Calculated properties

AuAsSe (space group #1)
functional: r2SCAN
Se 4p orbital occupancy per atom: 4.3
centre of gravity of the occupied Se 4p states with respect to the Fermi energy: -4.21 eV

CuMgVO4 (space group Cmcm)
functional: r2SCAN
Cu 3d orbital occupancy per atom: 9.7
Cu 3d-band center vs. VBM (occupied states): -0.93 eV
V 3d orbital occupancy per atom: 3.0
V 3d-band center vs. VBM (occupied states): -5.29 eV
O 2p orbital occupancy per atom: 5.0
O 2p-band center vs. VBM (occupied states): -4.72 eV

Sc2CoPdGa4 (space group #38)
functional: r2SCAN
Sc 3d orbital occupancy per atom: 1.8
centre of gravity of the occupied Sc 3d states with respect to the Fermi energy: -1.95 eV
Co 3d orbital occupancy per atom: 7.9
centre of gravity of the occupied Co 3d states with respect to the Fermi energy: -1.64 eV
Pd 4d orbital occupancy per atom: 9.2
centre of gravity of the occupied Pd 4d states with respect to the Fermi energy: -3.96 eV

MgRh4Zn2Ga (space group #123)
functional: r2SCAN
Rh 4d orbital occupancy per atom: 8.7
centre of gravity of the occupied Rh 4d states with respect to the Fermi energy: -2.05 eV
Zn 3d orbital occupancy per atom: 10
centre of gravity of the occupied Zn 3d states with respect to the Fermi energy: -6.77 eV
Ga 4s orbital occupancy per atom: 1.2
centre of gravity of the occupied Ga 4s states with respect to the Fermi energy: -7.07 eV

Ba2Ag3ZnGa4 (space group #115)
functional: r2SCAN
Ba 5p orbital occupancy per atom: 6.0
centre of gravity of the occupied Ba 5p states with respect to the Fermi energy: -13.51 eV
Ag 4d orbital occupancy per atom: 9.7
centre of gravity of the occupied Ag 4d states with respect to the Fermi energy: -5.14 eV
Zn 3d orbital occupancy per atom: 10
centre of gravity of the occupied Zn 3d states with respect to the Fermi energy: -7.30 eV

La2MgIn (space group #123)
functional: r2SCAN
In 5p orbital occupancy per atom: 2.3
centre of gravity of the occupied In 5p states with respect to the Fermi energy: -1.33 eV

Ti3Pd4As4 (space group #121)
functional: r2SCAN
As 4p orbital occupancy per atom: 3.9
As 4p-band center vs. VBM (occupied states): -3.23 eV

PdPt9Sn2 (space group #123)
functional: r2SCAN
Sn 5p orbital occupancy per atom: 2.5
centre of gravity of the occupied Sn 5p states with respect to the Fermi energy: -5.33 eV